Relaxed structures from a DFT study of interstitial F at the In core of the 30° Shockley partial in InP (F-43m)

They can include metastable forms and reference structures, such as a clean host or a free molecule. Learned potentials proposed many of the starting structures, and made any amorphous part.

The defect in the dipole's cell (FIn288P288, net moment 1 μB), relaxed in r2SCAN:
577
Lattice="22.3452 -20.4671 0.9988 21.172 20.4671 -0.9253 0 0 16.707" pbc="T T T"
P 13.005 9.791 -0.403
In 27.544 7.223 -0.252
P 27.512 9.777 -0.256
In 15.431 10.635 -0.274
In 29.907 10.642 -0.34
P 15.463 13.198 -0.253
P 17.895 6.388 -0.224
P 25.14 6.376 -0.192
In 20.313 7.227 -0.189
P 20.285 9.782 -0.205
In 22.697 10.629 -0.201
P 22.702 13.185 -0.161
In 17.886 14.041 -0.174
In 25.107 14.035 -0.197
In 25.21 3.822 -0.127
P 17.97 16.601 -0.079
P 25.134 16.59 -0.116
In 20.391 17.469 -0.058
In 15.861 0.441 0.036
In 22.938 0.413 0.027
P 13.524 -0.482 0.14
In 27.998 -2.991 0.234
In 13.55 -3.036 0.292
P 30.533 -7.233 0.404
P 32.978 -3.755 0.391
In 11.178 -6.568 0.484
In 32.963 -6.345 0.47
P 11.227 -4.053 0.494
P 8.739 -7.284 0.62
In 6.349 -3.007 0.738
In 35.416 -2.937 0.849
P 6.395 -0.444 0.873
In 4.062 0.47 0.993
P 42.947 -0.437 1.092
In 40.549 0.425 1.154
P 4.41 3.004 1.244
P 35.612 -0.396 1.262
In 6.863 3.836 1.305
P 6.924 6.39 1.421
In 35.925 3.894 1.517
P 9.977 -0.639 1.632
P 35.969 6.442 1.557
In 9.363 7.207 1.619
P 11.896 2.917 1.718
P 33.523 3.124 1.691
In 31.144 7.286 1.705
P 31.132 9.831 1.73
In 11.799 10.673 1.67
In 14.304 3.829 1.846
P 14.245 6.384 1.767
P 28.76 6.39 1.83
P 16.653 9.789 1.825
In 26.311 10.627 1.841
In 28.817 3.833 1.898
P 21.525 6.376 1.906
In 16.668 7.231 1.853
In 23.934 7.225 1.897
P 23.904 9.781 1.885
In 19.072 10.634 1.881
P 19.09 13.192 1.919
P 26.308 13.182 1.876
In 21.504 14.044 1.934
P 31.263 -0.459 1.994
P 19.184 2.975 1.956
P 26.423 2.967 1.961
In 21.596 3.822 1.973
P 21.571 16.603 2.025
In 23.981 17.469 1.998
P 24.171 -0.443 2.114
In 12.247 0.408 2.143
In 19.35 0.426 2.137
In 26.57 0.411 2.081
In 21.937 -16.618 2.246
P 16.949 -0.429 2.186
P 19.527 -17.483 2.292
P 22.006 -14.061 2.333
In 24.424 -13.208 2.339
In 21.989 -6.392 2.339
P 21.927 -3.837 2.263
In 17.101 -2.981 2.299
In 24.343 -2.995 2.272
In 33.507 0.655 2.328
In 17.202 -13.189 2.396
P 24.445 -10.65 2.371
P 17.201 -10.637 2.425
In 19.611 -9.792 2.374
In 26.869 -9.805 2.417
P 19.578 -7.237 2.357
P 26.854 -7.246 2.385
In 14.753 -6.404 2.447
P 14.708 -3.848 2.408
P 29.228 -3.842 2.36
In 31.65 -2.967 2.405
In 29.282 -6.402 2.464
In 9.964 -3.103 2.477
P 31.73 -10.687 2.565
In 12.375 -9.818 2.566
P 12.357 -7.269 2.608
P 34.16 -7.219 2.609
In 7.535 -6.437 2.717
In 36.594 -6.407 2.828
P 7.562 -3.886 2.776
In 7.826 0.431 2.802
P 36.659 -3.842 2.918
In 39.104 -3.013 3.014
P 2.97 -0.438 3.097
P 39.365 -0.46 3.23
In 0.58 0.436 3.153
In 36.976 0.375 3.335
P 8.137 2.928 3.376
P 37.099 2.96 3.564
In 10.596 3.723 3.744
P 10.588 6.304 3.727
In 34.774 7.273 3.662
In 32.376 3.985 3.809
P 32.346 6.513 3.796
In 13.001 7.219 3.838
P 13.003 9.79 3.783
In 29.926 10.654 3.833
In 27.555 7.237 3.923
P 27.525 9.793 3.921
In 15.427 10.638 3.904
P 15.451 13.201 3.933
P 15.527 2.968 3.97
P 30.033 2.971 3.967
In 17.953 3.819 4.029
In 25.218 3.824 4.043
P 17.888 6.375 3.953
P 25.152 6.38 3.982
In 20.306 7.223 3.988
P 20.287 9.781 3.969
In 22.699 10.634 3.975
P 22.718 13.194 4.01
In 17.875 14.038 4.01
In 25.125 14.052 3.977
In 30.115 0.392 4.12
P 22.817 2.97 4.068
P 17.952 16.598 4.104
P 25.193 16.614 4.059
In 20.37 17.462 4.121
P 27.73 -0.456 4.204
P 20.586 -0.436 4.212
In 15.662 0.424 4.236
In 22.982 0.418 4.198
P 23.131 -17.474 4.331
In 25.553 -16.61 4.338
In 20.719 -2.989 4.345
In 18.319 -16.626 4.39
P 25.63 -14.054 4.432
In 20.799 -13.207 4.427
P 23.2 -7.243 4.433
P 18.317 -3.84 4.379
P 25.561 -3.847 4.378
In 27.985 -3.002 4.428
P 13.223 -0.437 4.369
P 18.39 -14.064 4.47
In 28.057 -13.207 4.501
P 20.812 -10.648 4.461
P 28.092 -10.646 4.517
In 16.003 -9.797 4.525
In 23.229 -9.8 4.456
P 15.975 -7.247 4.518
In 18.379 -6.394 4.45
In 25.62 -6.404 4.46
P 32.989 -3.736 4.541
In 13.477 -2.987 4.475
P 13.603 -10.653 4.621
In 30.523 -9.797 4.634
P 30.535 -7.224 4.563
In 11.115 -6.359 4.67
In 32.962 -6.327 4.686
P 11.059 -3.769 4.688
P 8.735 -7.26 4.797
In 6.436 -2.999 4.906
In 35.453 -2.983 5.02
P 6.737 -0.44 4.995
In 4.291 0.429 5.133
In 33.587 0.65 5.139
P 42.883 -0.444 5.286
In 40.495 0.428 5.362
P 4.446 2.982 5.409
P 35.834 -0.473 5.469
In 6.885 3.818 5.461
P 6.934 6.378 5.584
In 35.955 3.903 5.666
P 35.98 6.449 5.736
In 9.369 7.202 5.784
In 11.792 10.7 5.848
P 11.842 2.884 5.925
P 33.571 3.103 5.865
P 14.232 6.354 5.944
In 31.141 7.293 5.905
P 31.13 9.836 5.914
In 14.275 3.793 6.032
In 28.817 3.831 6.038
P 28.759 6.39 6.005
In 16.657 7.218 6.027
P 16.649 9.777 5.997
In 26.308 10.622 6.016
P 19.19 2.975 6.129
P 26.421 2.974 6.136
In 21.601 3.822 6.146
P 21.525 6.377 6.08
In 23.935 7.222 6.068
P 23.902 9.778 6.059
In 19.069 10.626 6.055
P 19.101 13.185 6.086
P 26.299 13.176 6.057
In 21.512 14.044 6.103
P 31.464 -0.366 6.196
P 21.577 16.603 6.19
In 23.986 17.478 6.156
P 16.969 -0.437 6.282
P 24.162 -0.444 6.31
In 19.364 0.425 6.27
In 26.555 0.421 6.285
In 21.925 -16.614 6.424
P 21.921 -3.838 6.447
P 19.515 -17.48 6.468
P 22.001 -14.057 6.51
In 24.416 -13.197 6.518
P 24.445 -10.641 6.547
P 19.584 -7.235 6.543
In 21.999 -6.393 6.524
P 14.71 -3.857 6.534
P 29.259 -3.817 6.535
In 17.102 -2.988 6.455
In 24.334 -2.998 6.451
In 17.212 -13.185 6.571
P 17.205 -10.632 6.61
In 19.615 -9.789 6.556
In 26.871 -9.796 6.598
P 26.849 -7.236 6.557
In 14.759 -6.411 6.604
In 29.275 -6.391 6.621
In 31.683 -2.894 6.556
In 12.104 0.402 6.564
P 31.736 -10.698 6.732
In 12.375 -9.822 6.701
P 12.36 -7.275 6.697
P 34.13 -7.198 6.83
In 7.527 -6.452 6.905
In 9.928 -3.102 6.917
In 36.568 -6.416 7.021
P 7.529 -3.905 6.997
P 36.667 -3.852 7.114
In 39.097 -3.001 7.198
P 3.005 -0.427 7.188
In 7.681 0.447 7.229
In 0.609 0.436 7.274
P 39.317 -0.444 7.455
In 36.934 0.464 7.57
P 8.091 2.964 7.578
P 9.932 -0.63 7.741
P 37.107 3.015 7.749
In 34.765 7.289 7.834
In 10.562 3.745 7.941
P 10.576 6.32 7.908
P 13.009 9.778 7.942
In 32.367 3.901 7.954
P 32.36 6.454 7.968
In 12.999 7.212 8.008
In 29.907 10.642 8.012
P 15.556 2.974 8.143
P 30.006 3.002 8.143
P 17.893 6.388 8.128
In 27.544 7.222 8.098
P 20.284 9.783 8.147
P 27.512 9.777 8.097
In 15.431 10.631 8.079
P 15.48 13.192 8.096
P 22.809 2.967 8.246
In 17.968 3.837 8.199
In 25.213 3.821 8.22
P 25.14 6.376 8.16
In 20.311 7.228 8.163
In 22.696 10.629 8.151
P 22.701 13.186 8.19
In 17.897 14.039 8.175
In 25.105 14.036 8.155
P 25.133 16.591 8.238
In 30.213 0.456 8.266
P 17.971 16.599 8.273
In 20.392 17.467 8.296
P 20.537 -0.432 8.395
P 27.809 -0.42 8.36
In 15.86 0.442 8.388
In 22.942 0.413 8.379
P 23.139 -17.476 8.497
In 25.561 -16.616 8.497
P 25.566 -3.84 8.547
In 20.703 -2.985 8.525
P 13.523 -0.481 8.493
In 18.341 -16.613 8.575
P 18.397 -14.054 8.649
P 25.628 -14.062 8.597
In 20.806 -13.2 8.607
P 20.822 -10.643 8.638
In 23.238 -9.793 8.638
P 23.223 -7.236 8.613
In 18.366 -6.388 8.628
P 18.295 -3.832 8.559
In 13.55 -3.035 8.646
In 27.978 -2.971 8.583
In 28.057 -13.226 8.668
P 28.081 -10.668 8.693
In 15.988 -9.791 8.702
P 30.5 -7.273 8.69
P 15.956 -7.236 8.699
In 25.653 -6.402 8.66
P 33.007 -3.685 8.664
P 13.576 -10.624 8.798
In 30.508 -9.822 8.793
In 11.177 -6.567 8.837
P 11.227 -4.053 8.848
In 32.882 -6.275 8.945
P 8.738 -7.284 8.973
In 6.349 -3.006 9.092
In 35.427 -2.948 9.181
P 6.395 -0.444 9.226
In 4.061 0.469 9.346
P 42.963 -0.441 9.452
In 40.571 0.426 9.516
P 35.664 -0.404 9.625
P 4.409 3.002 9.597
In 6.862 3.834 9.658
P 6.923 6.387 9.774
In 35.957 3.907 9.86
P 35.974 6.45 9.907
P 9.976 -0.639 9.984
In 9.362 7.212 9.971
In 11.813 10.648 10.025
P 11.894 2.919 10.071
P 33.545 3.142 10.068
P 14.244 6.381 10.119
In 31.142 7.29 10.055
P 31.131 9.834 10.085
In 14.303 3.826 10.198
In 28.811 3.837 10.239
P 28.758 6.394 10.183
In 16.666 7.23 10.207
In 23.932 7.225 10.248
P 16.653 9.787 10.179
P 23.902 9.781 10.237
In 19.072 10.633 10.235
In 26.309 10.628 10.193
P 26.306 13.183 10.229
P 19.182 2.976 10.308
P 26.42 2.972 10.314
In 21.594 3.822 10.323
P 21.523 6.377 10.259
P 19.095 13.192 10.272
In 21.508 14.043 10.288
P 31.308 -0.51 10.396
In 26.573 0.416 10.431
P 21.571 16.602 10.38
In 23.98 17.468 10.353
P 16.947 -0.428 10.538
P 24.175 -0.443 10.466
In 12.246 0.41 10.496
In 19.348 0.427 10.488
In 33.522 0.654 10.496
P 19.536 -17.481 10.645
In 21.944 -16.615 10.6
P 21.928 -3.837 10.616
In 24.345 -2.996 10.624
P 22.01 -14.057 10.687
In 17.209 -13.185 10.747
In 24.427 -13.202 10.693
P 24.454 -10.645 10.724
In 19.615 -9.79 10.727
P 19.586 -7.235 10.71
P 26.917 -7.222 10.738
In 22.001 -6.393 10.692
P 29.181 -3.788 10.702
In 17.103 -2.98 10.652
P 17.204 -10.633 10.778
In 26.874 -9.775 10.77
In 14.753 -6.404 10.8
In 29.415 -6.349 10.813
P 14.709 -3.848 10.761
In 9.964 -3.103 10.83
In 31.681 -3.132 10.767
P 31.728 -10.685 10.917
In 12.375 -9.817 10.918
F 31.737 -5.477 10.865
P 12.357 -7.268 10.962
P 34.23 -7.269 10.953
In 7.533 -6.436 11.07
P 7.561 -3.885 11.13
In 36.625 -6.422 11.188
In 7.826 0.43 11.156
P 36.659 -3.848 11.267
In 39.101 -3.019 11.365
P 2.976 -0.439 11.454
In 0.587 0.435 11.513
P 39.371 -0.463 11.587
In 37.005 0.419 11.679
P 8.137 2.928 11.73
P 37.118 2.986 11.917
In 34.776 7.274 12.014
In 10.594 3.726 12.098
P 10.586 6.306 12.082
P 32.345 6.517 12.148
P 13.01 9.773 12.142
In 32.341 3.994 12.157
In 13.004 7.207 12.196
In 29.923 10.659 12.185
P 15.526 2.969 12.325
P 30.013 2.976 12.321
P 17.887 6.375 12.307
P 25.147 6.382 12.334
In 20.305 7.224 12.342
In 27.549 7.241 12.273
P 20.286 9.781 12.324
P 27.523 9.796 12.273
In 15.429 10.635 12.259
In 22.698 10.634 12.329
P 15.471 13.199 12.297
In 25.125 14.051 12.332
P 22.811 2.97 12.419
In 17.952 3.818 12.382
In 25.21 3.826 12.394
P 22.717 13.193 12.366
In 17.889 14.039 12.368
P 25.193 16.613 12.413
In 22.976 0.418 12.545
In 30.105 0.402 12.456
P 17.948 16.599 12.461
In 20.367 17.462 12.476
P 20.582 -0.438 12.562
P 27.724 -0.442 12.563
In 15.661 0.425 12.59
P 23.131 -17.475 12.687
In 18.345 -16.613 12.745
In 25.552 -16.614 12.692
P 18.317 -3.84 12.733
P 25.552 -3.849 12.738
In 20.721 -2.99 12.699
P 13.222 -0.437 12.722
P 18.395 -14.055 12.824
P 25.625 -14.06 12.786
In 20.805 -13.201 12.781
P 20.816 -10.644 12.814
In 23.233 -9.795 12.806
P 23.216 -7.239 12.787
In 18.38 -6.394 12.801
In 25.647 -6.41 12.793
In 13.477 -2.986 12.828
In 27.966 -2.991 12.776
In 28.05 -13.214 12.852
P 28.08 -10.66 12.868
In 16.003 -9.797 12.877
P 15.976 -7.247 12.871
In 32.889 -6.295 12.893
P 13.602 -10.653 12.973
In 30.512 -9.829 13
P 30.5 -7.28 12.975
In 11.114 -6.358 13.024
P 11.059 -3.768 13.041
P 33.033 -3.705 12.961
P 8.733 -7.256 13.149
In 6.436 -2.999 13.26
In 35.469 -2.986 13.379
P 6.739 -0.44 13.35
In 4.294 0.428 13.489
P 42.882 -0.445 13.642
In 40.496 0.431 13.719
In 33.544 0.657 13.662
P 35.802 -0.449 13.771
P 4.447 2.982 13.764
In 6.886 3.818 13.816
P 6.935 6.378 13.936
In 35.967 3.906 14.021
P 35.976 6.45 14.091
In 9.371 7.2 14.145
P 33.561 3.126 14.203
In 11.798 10.697 14.197
P 11.843 2.884 14.279
P 14.233 6.354 14.306
In 31.134 7.3 14.256
P 31.128 9.841 14.265
In 14.275 3.792 14.39
In 28.796 3.84 14.394
P 21.525 6.376 14.434
P 28.752 6.397 14.356
In 16.657 7.217 14.383
In 23.934 7.223 14.423
P 16.65 9.777 14.355
P 23.901 9.778 14.414
In 19.07 10.625 14.411
In 26.308 10.623 14.37
P 19.102 13.185 14.449
P 26.3 13.176 14.412
P 31.416 -0.402 14.548
P 19.189 2.975 14.482
P 26.407 2.976 14.491
In 21.6 3.822 14.5
In 21.513 14.043 14.462
P 21.577 16.603 14.545
In 23.986 17.478 14.51
P 16.968 -0.437 14.635
In 19.363 0.425 14.623
In 26.532 0.423 14.636
P 24.146 -0.446 14.659
P 19.518 -17.479 14.827
In 21.93 -16.613 14.782
P 21.919 -3.84 14.805
In 17.102 -2.988 14.808
In 24.332 -2.999 14.809
P 22.002 -14.056 14.865
In 17.211 -13.185 14.926
In 24.417 -13.197 14.872
P 24.446 -10.641 14.9
In 19.614 -9.79 14.908
In 26.872 -9.797 14.948
P 19.583 -7.236 14.894
P 26.851 -7.237 14.919
In 21.998 -6.395 14.87
P 14.71 -3.858 14.887
P 29.259 -3.825 14.882
In 12.105 0.403 14.918
P 17.203 -10.633 14.963
In 14.758 -6.412 14.957
In 29.279 -6.398 15.011
In 31.689 -2.938 14.956
P 31.74 -10.7 15.1
In 12.375 -9.823 15.054
P 12.36 -7.276 15.05
P 34.141 -7.205 15.09
In 7.527 -6.451 15.259
In 9.928 -3.102 15.27
In 36.567 -6.413 15.367
P 7.53 -3.905 15.351
P 36.658 -3.842 15.483
P 3.005 -0.427 15.542
In 39.092 -3 15.558
In 0.609 0.437 15.629
In 7.683 0.448 15.584
P 39.283 -0.439 15.793
In 36.894 0.468 15.934
P 8.093 2.965 15.933
P 9.934 -0.63 16.096
P 37.095 3.017 16.109
In 34.761 7.286 16.195
In 10.565 3.742 16.297
In 32.349 3.906 16.321
P 10.579 6.317 16.266
P 32.353 6.457 16.313
In 12.998 7.221 16.367
P 15.557 2.973 16.5
P 29.988 3.006 16.488
In 30.157 0.463 16.6
P 22.808 2.967 16.601
In 17.969 3.837 16.554
P 20.534 -0.433 16.749
P 27.774 -0.44 16.705
P 23.141 -17.475 16.853
In 18.333 -16.614 16.93
In 25.565 -16.612 16.851
P 18.292 -3.833 16.912
P 25.574 -3.84 16.907
In 20.699 -2.985 16.879
P 18.393 -14.056 17.004
P 25.634 -14.056 16.951
In 20.802 -13.203 16.961
In 28.064 -13.22 17.019
P 28.093 -10.656 17.044
P 20.818 -10.646 16.992
In 23.233 -9.797 16.988
P 23.208 -7.241 16.967
In 18.363 -6.39 16.979
In 25.627 -6.398 16.993
In 15.986 -9.793 17.056
P 15.954 -7.237 17.052
P 13.574 -10.627 17.151
In 30.522 -9.806 17.159
